At the HSE06 level, Ag2Al2SeTe3 (space group C2, No. 5) shows a highest Γ-point phonon frequency without LO–TO splitting (HSE06) of 342 cm-1, a HSE06 integrated intensity of the strongest infrared band of 529 km/mol per formula unit, a total IR intensity per unit volume (HSE06) of 7.87 km/mol per Å³ and a strongest IR line intensity normalized to the sum of all IR intensities, calculated with HSE06 of 29 %.
At the r²SCAN level, La2Te (space group R-3m, No. 166) shows a density of 5.79 g cm⁻³, an E_compound − E_competing phases of 156 meV/atom, an E_coh of 4.44 eV per atom and a density of states at the Fermi level of 0.56 per eV per atom.
According to r2SCAN+rVV10, wurtz-stannite copper zinc silicon sulfide (gap: HSE06, wavelength: 1550, thickness: 500) has a computed Kane energy at the minimum direct band gap of 0.71 eV.
According to r2SCAN+rVV10, the NbW3 (110) surface (space group Fm-3m, No. 225) has an electron work function of 4.80 eV.